DFT results

BiTlF6 (bismuth thallium fluoride) (R-3), (10-10) plane strained biaxially by +2.4% by DFT-HSE06 -> computed smallest direct gap 4.272 eV
In2Al2P3Sb (Cm) by DFT-HSE06 -> computed smallest direct gap 1.405 eV
SiGe (P-3m1), +1.5% biaxial strain in the (0001) plane by DFT-r2SCAN -> computed smallest direct gap 0.198 eV
Cs3FCl2 (P-3m1) by DD-r²SCANH -> computed smallest direct gap 8.421 eV